Simulation summary

crystal  space group  system  expt.  functional  remark  result
Rb₂HOBr  P2₁/m  -  -  DFT (PBEsol)  -  direction-averaged optical dielectric constant 2.608; static refractive index n(0) averaged over directions 1.615
Na2YBiTeSe3  Pm  -  -  DFT (PBEsol)  -  direction-averaged optical dielectric constant 8.478; static refractive index n(0) averaged over directions 2.912
RbAuC₂  P4₂/mmc  -  -  r2SCAN meta-GGA  -  direction-averaged optical dielectric constant 3.770; static refractive index n(0) averaged over directions 1.942; birefringence Δn (n_e − n_o) -0.401
Ag₂SrSnCl₆  R3  -  -  r²SCAN+D3(BJ)  -  direction-averaged optical dielectric constant 3.649; static refractive index n(0) averaged over directions 1.910; birefringence Δn (n_e − n_o) -0.050
RbTlGeCl5Br  Imm2  -  -  DFT (PBEsol)  -  direction-averaged optical dielectric constant 3.774; static refractive index n(0) averaged over directions 1.943
Mg3Zn2Te5  I-4m2  +2.25% uniaxial strain along [001], other dimensions held  -  r²SCAN+D3(BJ)  -  direction-averaged optical dielectric constant 5.977; static refractive index n(0) averaged over directions 2.445; birefringence Δn (n_e − n_o) -0.025
thortveitite-type Sc2Ge2O7  C2/m  -3% biaxial strain in the (100) plane  unstrained Sc2Ge2O7 (C2/m): refractive index 1.847  r²SCAN+D3(BJ)-ATM  -  direction-averaged optical dielectric constant 3.607; static refractive index n(0) averaged over directions 1.899
BeMgZn₂Te₄  P4̄2m  -  -  DFT (PBEsol)  -  direction-averaged optical dielectric constant 7.758; static refractive index n(0) averaged over directions 2.785; birefringence Δn (n_e − n_o) -0.001
Ca₄Mg₂Te₅S  C2/m  -  -  EV93  -  direction-averaged optical dielectric constant 6.529; static refractive index n(0) averaged over directions 2.555
KCaBiI₆  P312  +0.8% biaxial strain in the (0001) plane  -  r²SCAN+D3(BJ)-ATM  -  direction-averaged optical dielectric constant 3.846; static refractive index n(0) averaged over directions 1.961; birefringence Δn (n_e − n_o) -0.127
Li6PN  P-3m1  2 + 2 superlattice  -  DFT (PBEsol)  doubtful  direction-averaged optical dielectric constant 6.796; static refractive index n(0) averaged over directions 2.607
HfGe₅N₈  I4̄  -  -  r2SCAN meta-GGA  -  direction-averaged optical dielectric constant 5.672; static refractive index n(0) averaged over directions 2.382
Al₄PAs₃  Amm2  -  -  DFT (PBEsol)  doubtful  direction-averaged optical dielectric constant 9.182; average κ_L at 300 K 45.62 W/(m·K); isotopically pure lattice thermal conductivity κ_pure at 300 K, averaged over x, y and z 45.62 W/(m·K); static refractive index n(0) averaged over directions 3.030
CaZn₂WO₆  R3  -  -  r2SCAN meta-GGA  -  direction-averaged optical dielectric constant 4.494; static refractive index n(0) averaged over directions 2.120; birefringence Δn (n_e − n_o) -0.046
ScAlF₆  Fm3̄m  -  -  DFT (PBEsol)  -  direction-averaged optical dielectric constant 2.100; static refractive index n(0) averaged over directions 1.449; birefringence Δn (n_e − n_o) 0.000
Sr₂CaSbBrCl₂  P4/mmm  -  -  DFT-LDA  -  direction-averaged optical dielectric constant 4.791; static refractive index n(0) averaged over directions 2.189
double perovskite strontium aluminum tantalate  Fm3̄m  -  -  r²SCAN+D3(BJ)  -  direction-averaged optical dielectric constant 4.019; static refractive index n(0) averaged over directions 2.005; birefringence Δn (n_e − n_o) 0.000
SrGeBr₆  Fm3̄m  -  -  r2SCAN meta-GGA  doubtful  direction-averaged optical dielectric constant 3.213; static refractive index n(0) averaged over directions 1.792
CdGaAsSe  R3m  -  -  r2SCAN meta-GGA  doubtful  direction-averaged optical dielectric constant 9.695; static refractive index n(0) averaged over directions 3.114
TlHCl  I4/mmm  -  -  r2SCAN meta-GGA  -  direction-averaged optical dielectric constant 3.081; static refractive index n(0) averaged over directions 1.755
MgCd₃Hg₂S₆  P3m1  -  -  N12  doubtful  direction-averaged optical dielectric constant 6.605; static refractive index n(0) averaged over directions 2.570
KBe₂BO₃F₂  R32  -2.25% biaxial strain in the (10-10) plane  unstrained KBe2BO3F2 (R32): refractive index 1.41 (at 400 nm, along c)  r²SCAN+D3(BJ)  -  direction-averaged optical dielectric constant 2.178; static refractive index n(0) averaged over directions 1.476
GaAlBAs₃  C222₁  -  -  DFT (PBEsol)  doubtful  direction-averaged optical dielectric constant 12.28; average κ_L at 300 K 32.06 W/(m·K); isotopically pure lattice thermal conductivity κ_pure at 300 K, averaged over x, y and z 32.63 W/(m·K); static refractive index n(0) averaged over directions 3.504
Li₂LaScTe₄  P2/m  on the lattice of Li2LaYTe4  -  r2SCAN meta-GGA  doubtful  direction-averaged optical dielectric constant 7.722; static refractive index n(0) averaged over directions 2.779